Simulation summary

Task: estimate the HSE06 result for PtCuAl<sub>4</sub> intermetallic in R-3m.
Answer: calculated energy gap 0.00 eV

Q: What does WC give for YTiAl in P4/nmm (on the lattice of YHfAl)?
A: The calculated energy gap is 0.00 eV.

Q: What does rVV10 give for Hg<sub>3</sub>Sb<sub>2</sub>BrCl in P1 (remark: doubtful: the gap is so narrow that the bands may be crossed or inverted)?
A: The calculated energy gap is 0.13 eV.

Q: What does LDA give for GeClBr in C2/m?
A: The calculated energy gap is 2.11 eV.

Task: estimate the LDA result for TiNiGa intermetallic in P-62m (under biaxial strain of -0.5% in the (10-10) plane).
Answer: calculated energy gap 0.00 eV

Q: What does r²SCAN0 give for Sc7InO12 in Pm?
A: The calculated energy gap is 5.40 eV.

Task: estimate the HSE06 result for ordered TiZrGe<sub>0.5</sub>Si<sub>0.5</sub> in P4mm.
Answer: calculated energy gap 0.00 eV

Task: estimate the HSE06 result for Cu<sub>2</sub>CdSiSe<sub>4</sub> in Pmn2<sub>1</sub> (ε_[010] = +2%, uniaxial).
Answer: calculated energy gap 1.58 eV